r2SCAN gives cupric oxide [P4₂/mmc, tetragonal] ((001)-plane biaxial strain: -2.25%) a density of states within about 0.2 eV of the Fermi level of 0.554 states/eV per atom and a mean Fermi velocity of 2.999 10⁵ m/s.

PBE+D3(BJ) predicts that Cu₂AgSb [P3m1, trigonal] (remark: doubtful: it includes the strain energy of another functional's geometry) has an energy of formation of 0.18 eV per atom.